{"formula": "tetragonal TaYO4", "sg": "#88", "case": "Cl(O) defect, growth conditions giving the lowest defect formation energy", "xc": "r2SCAN with HSE06 band edges", "remark": "further charges may be stable", "formation energy ΔE_f with the Fermi level at the center of the bandgap [eV]": 1.27}
{"formula": "Hg2Ge2AsP3", "sg": "C2", "case": "Sb on Ge's site, in the growth that favours it most", "xc": "r2SCAN with HSE06 band edges", "formation energy ΔE_f with the Fermi level at the center of the bandgap [eV]": 0.83}
{"formula": "monoclinic Ta2O5", "sg": "#8", "case": "N(O) defect, 2a site at x = 0.32, y = 0, z = 0.16, growth conditions giving the lowest defect formation energy", "xc": "r2SCAN with HSE06 band edges", "remark": "further charges may be stable", "formation energy ΔE_f with the Fermi level at the center of the bandgap [eV]": 2.51}
{"formula": "chalcopyrite CuInS2", "sg": "I-42d", "case": "F on S's site, in the growth that favours it most", "xc": "r2SCAN with HSE06 band edges", "remark": "further charges may be stable", "formation energy ΔE_f with the Fermi level at the center of the bandgap [eV]": 0.87}
{"formula": "orthorhombic Sr3As4", "sg": "#43", "case": "Si(As) defect, 16b site (0.09, 0.5, 0.0), under growth conditions most favorable to the defect", "xc": "r2SCAN+rVV10 with HSE06 band edges", "formation energy ΔE_f with the Fermi level at the center of the bandgap [eV]": 1.60}
{"formula": "Bi6MgO8(SO4)2", "sg": "C2", "case": "interstitial O, in the growth that favours it most", "xc": "r2SCAN with HSE06 band edges", "remark": "further charges may be stable", "formation energy ΔE_f with the Fermi level at the center of the bandgap [eV]": 2.45}
{"formula": "NaPr(SeO4)2", "sg": "P-1", "case": "Na on Pr's site, in equilibrium with the phases into which the crystal would decompose", "xc": "r2SCAN with HSE06 band edges", "remark": "further charges may be stable", "formation energy ΔE_f with the Fermi level at the center of the bandgap [eV]": 0.81}
{"formula": "tetragonal YPO4", "case": "Ho(Y) defect, growth conditions giving the lowest defect formation energy", "xc": "r2SCAN with HSE06 band edges", "formation energy ΔE_f with the Fermi level at the center of the bandgap [eV]": 0.13}